Task: estimate the hybrid DFT (HSE06) result for ZnMn6Ge (P-6m2).
Answer: net magnetization 3.21 Bohr magnetons per atom

Task: estimate the DFT (PBEsol) result for CrKF6 (R-3) (spins 120° spiral).
Answer: net magnetization 0.00 Bohr magnetons per atom

Task: estimate the DFT (PBEsol) result for Ni3Pt5Co2 (C2/m) (+0.8% biaxial strain in the (001) plane).
Answer: net magnetization 0.78 Bohr magnetons per atom

Q: What does TM give for Zn2CuMgO4 (I-42m) (on the lattice of MgCdZn2O4)?
A: The net magnetization is 0.12 Bohr magnetons per atom.